## model SiOCH: methylated a-SiO$_{2}$, 2.8 Si-CH$_{3}$ nm⁻², 1.4 OH nm⁻², reaction C10H23OSi* + H* → C10H24OSi at a full inhibitor layer of (dimethylamino)dimethyl(octyl)silane (bound by SiMe2(nOct)(NMe2) + H* → SiC10H23* + C2H7N; 0.7 per nm²), 1.45 nm² cell
optB88-vdW//r2SCAN+rVV10 results
remark: r2SCAN+rVV10 missed its lab check on layers' densities and losses; crowded by its periodic images; from a constrained structure, not a true saddle; one patch of a glass that a learned potential made; the products lie above the transition state; the saddle may be that of another motion; the slab may have a lower form
kinetic barrier: 5.36 eV

## Si(100)-(2×1), with one F on each dimer atom, etch step (*Si)GeF3 + *Si-F → *Si + *Si + GeF4(g) (GeF4 leaving, with a neighbour's F; once the site has reacted with 2 F2; Ge in place of the reacting Si atom), 1.18 nm² cell
rev-vdW-DF2//r2SCAN+rVV10 results
remark: r2SCAN+rVV10 missed its lab check on barriers
forward activation energy: 2.24 eV
reverse barrier from the adsorbed products: 0.46 eV
overall activation energy with desorption included, taken as the largest climb from any state to a later one: 2.24 eV